{"compound": "Lu7SbSe7", "space_group": "F-43m", "method": "r²SCAN", "rigidity modulus [GPa]": 46, "Young's modulus of elasticity [GPa]": 115}
{"compound": "GaSb3O6", "space_group": "P2_1", "method": "r2SCAN+rVV10", "rigidity modulus [GPa]": 24, "Young's modulus of elasticity [GPa]": 58}
{"compound": "wurtzite MgS", "space_group": "P6_3mc", "method": "r2SCAN+rVV10", "rigidity modulus [GPa]": 20, "Young's modulus of elasticity [GPa]": 55}
{"compound": "orthorhombic SiSe2", "space_group": "Ibam", "method": "r2SCAN+rVV10", "rigidity modulus [GPa]": 7, "Young's modulus of elasticity [GPa]": 17}
{"compound": "Nb2V4O9", "space_group": "P3c1", "method": "r2SCAN+U", "rigidity modulus [GPa]": 79, "Young's modulus of elasticity [GPa]": 205}
{"compound": "CrF2", "space_group": "Pbca", "method": "r2SCAN+U", "rigidity modulus [GPa]": 27, "Young's modulus of elasticity [GPa]": 71}
{"compound": "InGaSe3", "space_group": "C2/m", "method": "r2SCAN+rVV10", "rigidity modulus [GPa]": 22, "Young's modulus of elasticity [GPa]": 59}
{"compound": "SrPt2Al", "space_group": "R-3m", "method": "GGA-PBEsol", "rigidity modulus [GPa]": 33, "Young's modulus of elasticity [GPa]": 86}
{"compound": "Y3Zr9Pt9Au3Sb14As2", "space_group": "R3", "method": "r²SCAN", "rigidity modulus [GPa]": 47, "Young's modulus of elasticity [GPa]": 125}
{"compound": "Mg3SiB4", "space_group": "P-6m2", "method": "r²SCAN", "rigidity modulus [GPa]": 82, "Young's modulus of elasticity [GPa]": 201}
{"compound": "CmVO4", "space_group": "I41/amd", "method": "r2SCAN+U", "rigidity modulus [GPa]": 45, "Young's modulus of elasticity [GPa]": 120}
{"compound": "Cu2HgSiSe2S2", "space_group": "C2", "method": "r²SCAN", "rigidity modulus [GPa]": 28, "Young's modulus of elasticity [GPa]": 74}
{"compound": "Ag4CdP12", "space_group": "P2_1/c", "method": "r²SCAN", "rigidity modulus [GPa]": 29, "Young's modulus of elasticity [GPa]": 76}
{"compound": "CuPd3O4", "space_group": "Pnnm", "method": "r2SCAN+U", "rigidity modulus [GPa]": 40, "Young's modulus of elasticity [GPa]": 113}
{"compound": "Cr4O5S", "space_group": "P321", "method": "r2SCAN+U", "rigidity modulus [GPa]": 108, "Young's modulus of elasticity [GPa]": 274}
{"compound": "CdZnSeS", "space_group": "P3m1", "method": "r2SCAN+rVV10", "rigidity modulus [GPa]": 21, "Young's modulus of elasticity [GPa]": 56}
{"compound": "RbCuO2", "space_group": "Cmcm", "method": "r2SCAN+U", "rigidity modulus [GPa]": 16, "Young's modulus of elasticity [GPa]": 42}
{"compound": "KPtBi", "space_group": "P213", "method": "r²SCAN", "rigidity modulus [GPa]": 8, "Young's modulus of elasticity [GPa]": 23}
{"compound": "SrGe3Si4", "space_group": "R-3m", "method": "r²SCAN", "rigidity modulus [GPa]": 53, "Young's modulus of elasticity [GPa]": 129}
{"compound": "Fe2IrB", "space_group": "I-4", "method": "r²SCAN", "rigidity modulus [GPa]": 88, "Young's modulus of elasticity [GPa]": 234}
{"compound": "SrSe3", "space_group": "P-421m", "method": "r2SCAN+rVV10", "rigidity modulus [GPa]": 25, "Young's modulus of elasticity [GPa]": 63}
{"compound": "Gd2Ti2O7 pyrochlore", "method": "r2SCAN+U", "rigidity modulus [GPa]": 107, "Young's modulus of elasticity [GPa]": 273}
{"compound": "Cs8AuTl6In5", "space_group": "C2/c", "method": "r2SCAN+rVV10", "rigidity modulus [GPa]": 8, "Young's modulus of elasticity [GPa]": 19}
{"compound": "P2O5", "space_group": "C2/c", "observed": "P2O5 (amorphous): shear modulus = 12.1 GPa, Young's modulus = 31.3 GPa (293 K)", "method": "r²SCAN", "rigidity modulus [GPa]": 55, "Young's modulus of elasticity [GPa]": 132}